First-principles data

Crystal; Space group; Method; Remark; Heat of formation [eV/atom]
TaWN2; No. 157; r2SCAN; -; -0.70
NaAgBr2; No. 166; PET-OMat-S (machine-learned potential); -; -1.05
AgInCl4; No. 82; r2SCAN; -; -1.08
Ta4NiAl; No. 97; MACE-MPA-0 (machine-learned potential); -; -0.18
PbZnSe2; No. 122; PBEsol; -; -0.44
Ta4AgPd5; No. 65; r²SCAN+rVV10; -; -0.18
Sc6SnSiO2; No. 225; MACE-MPA-0 (machine-learned potential); -; -1.55
VFe4Pd; No. 216; PBEsol; doubtful; -0.08
CaCu5-type SrPt5; -; LDA; -; -0.52
TiAu4Al3; No. 123; N12; -; -0.32
AgYPd2; No. 123; PBEsol; -; -0.58
Pt6GaSb; No. 225; PBEsol; -; -0.31
Ca2LaGaN; P4/mmm; PBEsol; -; -0.76
Hf4CN; No. 119; r²SCAN+SOC; -; -1.04
Ag2SbAlSe4; I-4; PBEsol+D3(BJ); -; -0.14
ZnGePAs; No. 9; r2SCAN; -; -0.26
AgHg2InSe3S; No. 8; PBEsol; -; -0.30
TiNb3C3; R3m; PBEsol; -; -0.65
TaNiCuAl; No. 216; SCAN; -; -0.34
CaCd2Zn2Te5; No. 160; LAK; doubtful: it includes the strain energy of another functional's geometry; -0.74
OsPt5; No. 65; LDA; doubtful: it includes the strain energy of another functional's geometry; 0.09
GeSn2Se2Te; No. 156; rev-vdW-DF2; -; -0.37
MnRhF6; R-3; PBEsol; not the ground state; -1.92
In3Ga3Sb2P4; No. 8; PBEsol; -; -0.17